Calculated properties

Crystal, Symmetry, Case, Method, Remark, Result
low quartz SiO2(10-10) with 7.6 vicinal hydroxyls per nm², -, "surface O atom (bonded to Si, and to In of the adsorbate; accepting an H bond from O; 0.3 Å below the adsorbate-free surface's top heavy atom) beside the adsorbed product of the step O-H* + InMe3 → O-InMe2* + CH4, coverage 0.76 per nm²", PBEsol ΔSCF on r²SCAN+rVV10 geometries, "its lab check passed, but had no case like this; the product may have lower forms", "core-level O 1s binding energy (from the vacuum level of the adsorbate-free surface, calibrated to one measured line) 536.52 eV; core-level O 1s binding-energy shift (relative to the substrate's own line) -1.56 eV"
"ZrO2(-111) (monoclinic, hydroxylated, bridging OH at 4.5 nm⁻²)", -, "C atom (bonded to H, O and 2 C) of intact adsorbed AlMe2(OiPr), coverage 0.75 per nm²", PBEsol ΔSCF on r²SCAN+rVV10 geometries, "its lab check passed, but had no case like this; a bond of the surface opens", "core-level C 1s binding energy (from the vacuum level of the adsorbate-free surface, calibrated to one measured line) 290.98 eV"
clean Sc2O3(111) slab with the bixbyite structure, -, "ligand transfer O* + CCl4 → O-CCl3* + Cl*, which hands Cl to a top Sc atom (originally bonded to 5 O), 1.67 nm² cell", r²SCAN+rVV10, the ligand ends on another atom, Cl-Sc distance in the product between the atoms that were meant to bond 4.29 Å; length of the new C-O bond in the product 1.31 Å
C (carbon), Fd-3m, "point defect O_{C}, net spin 0 μB at charge 0 and 1 μB at charge -1", DFT (r2SCAN), the spin is unsure; may be a broken-symmetry spin state; such energies were too low in their lab check, vertical emission energy if radiative (electron capture at charge 0) 0.71 eV; vertical photoionization energy (electron release from charge -1) 0.91 eV; vertical emission energy if radiative (hole capture at charge -1) 3.45 eV; vertical photoionization energy (hole release from charge 0) 3.65 eV
"thermal ALD of NiAl on Al/Ni-terminated NiAl(110) from Ni(iPr-amd)2, then Al(C2H5)3", -, "doses: 10 Pa for 2 s then 100 Pa for 10 s, with 5 s purges, iPr-amd: N,N'-diisopropylacetamidinate", a mean-field microkinetic model on optB88-vdW//rev-vdW-DF2 (worse than guessing on published processes), "this model missed its lab check; the precursor already loosens a ligand as it lands; the model has no sink for the precursor's carbon, so any that stays limits growth; no growth of NiAl, with solid AlN favoured; that may be false, as this functional puts deposition too far uphill", net Al growth per cycle (100 °C) 0.00 atoms/nm²; net Ni growth per cycle (100 °C) 0.00 atoms/nm²; net Al growth per cycle (200 °C) 0.00 atoms/nm²; net Ni growth per cycle (200 °C) 0.00 atoms/nm²
cubic yttrium oxide, Ia-3, "point defect Cu_{Y}, charge +2, spin 1, on the Y site with 6 O at a mean 2.28 Å, about C1 symmetry, nucleus: O with 3 Y at 2.30 to 2.36 Å, with the most spin, mean of 2 alike", r²SCAN on HSE06 geometries, "a lower, rearranged state exists; in a test radical the isotropic part was over 25% off the all-electron value", isotropic ¹⁷O hyperfine coupling a -44.4 MHz; axial ¹⁷O hyperfine coupling b (A∥ = a + 2b) -57.0 MHz
Cu diffusion along the coincidence interface of Ru(0001) with bcc Ta(110), -, "matched at 6:5 surface cells, rotated by 19.5°, Ta strained by 0.2% and -1.8%", DFT (PBEsol), "the same calculation in r2SCAN missed its lab check; an idealized interface; metastable, as the host can rebuild around the defect", segregation energy from its most stable site in bulk Ru (negative if bound) -0.53 eV
amorphous GaZnO_x (Ga/Zn = 1/2), -, "O atom (bonded to 1 Ga and 2 Zn; 2.97 Å from the defect) at interstitial H (charge -1; as a hydroxyl; nearest metals Ga at 2.4 Å, Zn at 2.4 Å, Zn at 2.5 Å, Zn at 2.6 Å and Zn at 2.7 Å)", LAK on r²SCAN geometries, "such values missed their lab check; a learned potential made the glass; metals trap two of the electrons, and in HSE06 such forms are almost never as stable as charge +1", quadrupole coupling C_Q of ¹⁷O 2.49 MHz
amorphous indium gallium zinc oxide with an atomic ratio of In:Ga:Zn = 2:3:1, -, "Ga atom (bonded to 4 O; 2.80 Å from the defect) at interstitial H (charge -1; as H on metal; nearest metals Ga at 1.7 Å, In at 2.2 Å, Ga at 2.8 Å, Zn at 2.9 Å and In at 3.0 Å)", DFT (r2SCAN), such values missed their lab check; a learned potential made the glass; usually not the lowest form at this charge; includes a lasting rearrangement of the glass, quadrupole coupling C_Q of ⁷¹Ga 12.9 MHz; field-gradient asymmetry η 0.89
reaction MoO2(acac)2* + O* → MoO2(CH3C(O)CHC(CH2)O)(acac)* + OH* on Mo(321) precovered with 7.8 O per nm², -, "1.67 nm² cell, acac: acetylacetonate", rev-vdW-DF2, "this method missed its lab check on clean surfaces' barriers; the layer rearranges into a higher form than its reference, and a lower one may exist; no saddle, and the path may rise further", energy of the proposed path's top above the separately adsorbed reactants 1.25 eV
amorphous InZnO_x (In/Zn = 1/5), -, "Zn atom (with a share of the trapped electrons; neighbours O at 1.93, 2.00 and 2.05 Å; nearest metal Zn at 2.59 Å; 1.72 Å from the defect) at an O vacancy (charge 0; the missing O was bonded to 1 In and 3 Zn; nearest metals Zn at 1.7 Å, Zn at 1.7 Å, Zn at 1.7 Å, In at 2.5 Å and In at 3.4 Å)", LAK on r²SCAN geometries, such values missed their lab check; a learned potential made the glass, quadrupole coupling C_Q of ⁶⁷Zn 16.9 MHz; field-gradient asymmetry η 0.64
TaI4–I bond-breaking step TaI5* → TaI4* + I* on Al-terminated Al3Ta(110) with 5.0 C2H5 nm⁻² preadsorbed, -, 1.4 nm² cell, harmonic transition-state theory on optB88-vdW//rev-vdW-DF2, "the same calculation in rev-vdW-DF2 missed its lab check on clean surfaces' barriers; the layer rearranges into a higher form than its reference, and a lower one may exist; any barrier to entering the layer is left out; may be too fast, as any rise to the separated fragments isn't counted", "log10 of the reaction probability per collision from the gas (300 °C, if the layer doesn't block it) -1.3"
"Si(100)-(2×1), with one NH2 and one H on each dimer, and every NH2 on the same side of the row", -, "Si atom (bonded to 4 Cl, and to N of the surface) of intact adsorbed SiCl4, coverage 0.85 per nm²", r²SCAN on r²SCAN+rVV10 geometries, "less sure, as electrons probably drifted into a level that the hole pulls down", "Bader charge of Si (with the core hole, counting its charge) 2.17 e; adsorbate's gain of Bader electrons with the core hole (which overstates the charge transfer) 0.39"
Ga2O3 in the amorphous state, -, "O atom (bonded to 3 Ga at 1.80 to 2.06 Å), defect-free, quenched sample 7", r²SCAN with semicore states, such values missed their lab check; a learned potential made the glass, quadrupole coupling C_Q of ¹⁷O 5.33 MHz
acac/Ir(100), -, "1.86 nm² cell, acac: acetylacetonate", optB88-vdW//rev-vdW-DF2, "not checked against measurements; a forced packing, past saturation", "mean formation energy per adsorbate (5.4 per nm², against CH4(g), H2O(g) and H2(g)) 5.30 eV"
hydroxylated (0001) surface of wurtzite ZnO with 5.6 bridging OH groups per nm², -, "surface O atom (bonded to H and 2 Zn; accepting an H bond from O; 0.3 Å above the adsorbate-free surface's top heavy atom) beside intact adsorbed SiH2Cl2, coverage 0.92 per nm²", HSE06 ΔSCF on r²SCAN+rVV10 geometries, "its lab check passed, but had no case like this; the slab has an unscreened polarization field; the slab's own field lowers the top's lines by roughly 0.2 eV against the substrate's; at best metastable, as a reacted form is lower; a bond of the surface opens", "core-level O 1s binding energy (from the vacuum level of the adsorbate-free surface, calibrated to one measured line) 534.40 eV; core-level O 1s binding-energy shift (relative to the substrate's own line) 1.29 eV"
hydrogen-covered AlN(000-1), -, "neutral As atom on N's site, H on three top atoms in four, 1.00 nm² cell", r²SCAN+rVV10, includes a rearrangement of the surface, "change in the cell's outward dipole (with As in the top atomic layer (a covered site), from the slab with As in the fifth atomic layer) -0.37 e Å; change in the cell's outward dipole (with As in the top atomic layer (a threefold site), from the slab with As in the fifth atomic layer) -0.47 e Å; change in the cell's outward dipole (with As in the third atomic layer, from the slab with As in the fifth atomic layer) -0.22 e Å"
Mn_4 cluster on the clean InP(110) surface, -, "lowest form found, unreacted with the surface", DFT (PBEsol), the same calculation in r2SCAN+rVV10 missed its lab check; an atom lies within the surface; rests on an intact structure that is metastable against reacting with the surface; its magnetic state differs between methods, binding energy per atom against free atoms (positive if bound) 3.63 eV
ferroelectric o-phase (Pca21) ZrO2 (001) layer between two grounded W (110) contacts, -, "8 cation planes thick, bcc W strained to fit the film, abrupt single-domain model, polarization counted from cubic fluorite, with 1/2 O added for each outermost cation at its top interface, polarized away from the top interface", PBEsol on r²SCAN+rVV10 geometries, not checked against measurements; includes any change in the interface's reconstruction, "energy change from the stoichiometric interface (relative to O2 at 0 K, uncorrected) -3.94 eV per O added"
amorphous indium gallium zinc oxide with an atomic ratio of In:Ga:Zn = 3:1:1, -, "Zn atom (bonded to 4 O; 2.70 Å from the defect) at interstitial H (charge -1; as H on metal; nearest metals In at 1.9 Å, In at 2.0 Å, Zn at 2.7 Å, Ga at 2.9 Å and In at 3.4 Å)", LAK on r²SCAN geometries, such values missed their lab check; a learned potential made the glass; usually not the lowest form at this charge, quadrupole coupling C_Q of ⁶⁷Zn 26.9 MHz
aqueous Mo-O scission with HF as the etching species (MoO2(OH)-OMoO2OH cluster for MoO3), -, "2 further explicit waters, etchant at 1 mol/L, a path on which the metal first binds the new group", r²SCAN-D4/SMD//B3LYP-D4, "this method missed its lab check; the change with temperature is unreliable; the metal has fewer neighbors than in many solids, so may react far more easily than its film; the metal may hold too few waters; ωB97M-V's barriers on metals are below measured ones; forms with a further bridge, which can be much lower, were left out", "log10 of the Eyring rate per bond in s⁻¹ (80 °C, 1 mol/L of etchant) 6.7"
"thermal atomic layer deposition of Ni on Ni(111) from Ni(CH2CHCH2)2 and NH3, with Ni(CH2CHCH2)2 dosed first", -, "doses: 10 Pa for 2 s then 100 Pa for 10 s, with 5 s purges", a mean-field microkinetic model on optB88-vdW//rev-vdW-DF2 (worse than guessing on published processes), "this model missed its lab check; the model has no sink for the precursor's carbon, so any that stays limits growth; saturation is unsure, as dense layers rebuild the surface; unlimited, CVD-like growth from an endless supply of gas, with solid C favoured", net Ni growth per cycle (200 °C) 0.18 atoms/nm²; net Ni growth per cycle (300 °C) 18 atoms/nm²; net Ni growth per cycle (400 °C) 78 atoms/nm²
hydrogen adatom on rhodium (110), -, -, r²SCAN+rVV10, not checked against measurements; the slab's magnetism may be an artefact, adsorption energy from the free atom (negative if bound) -2.833 eV
GaN, P63mc, "Sn on Ga's site at the perfect basal screw dislocation, Burgers vector 1/3⟨11-20⟩, line along ⟨11-20⟩, core structure: shuffle set, in the middle of a six-membered ring, one defect per 12.7 Å of line", DFT (r2SCAN), -, "distance from Sn to its nearest atom (in the bulk, charge +1) 2.04 Å; Löwdin charge of Sn (in the bulk, charge +1) 1.46 e"